Computed values

* SiCl(CH3)3 + Si2H6 → CH3SiCl(CH3)SiH3 + SiH3CH3 silylation transition state in the gas phase, singlet path: ωB97X-D3(BJ) forming Si–C bond length 2.26 Å, Mayer bond order of the incipient Si···C bond 0.45
* first intermediate in the aqueous cleavage of the Si-C bond of SiF3-CH(SiH3)2 (a cluster model of SiC or SiCO) by HF2⁻, 3 further explicit waters, etchant at 1 mol/L, associative path; at this point: adduct: B3LYP-D4/C-PCM Si–C distance to the leaving group 1.869 Å
* reactant-complex minimum on the gas-phase potential energy surface for Al(CH3)3 + SiCl(OSiH3)3 → Al(CH3)2Cl + Si(CH3)(OSiH3)3, singlet; second reactant: a molecular model of a chloride; surface modeled: silica: ωB97X-D3(BJ) Si-C bond distance (bond that forms during the reaction) 3.39 Å, Mayer bond order of the Si–C bond formed in the reaction 0.03
* gaseous SiMe(OH)3⁺, doublet, cation of: trihydroxy(methyl)silane: ωB97X-D3(BJ) Si–C distance 2.212 Å, centre-to-ligand Si–O distance 1.589 Å, ∠C–Si–O 99 deg, O-Si-O bond angle (min.) 117 deg, ∠(O–Si–O)_max 118 deg